{"formula": "HfSnS2Se2", "sg": "P3m1", "xc": "HSE06@PBE", "calculated band gap Eg [eV]": 1.28}
{"formula": "BaAl2ZrO6", "sg": "R32", "xc": "SevenNet-l3i5 (machine-learned potential)", "mean atomic volume [Å³ per atom]": 11.1}
{"formula": "AlBNAs", "sg": "R3m, No. 160", "xc": "DFT (PBEsol)", "mean atomic volume [Å³ per atom]": 12.4}
{"formula": "EuCo₂Si₂", "sg": "I4/mmm, No. 139", "case": "(001) in-plane biaxial strain of -3%", "xc": "LDA (VWN)", "largest local magnetic moment (spin contribution) [μ_B]": 6.537}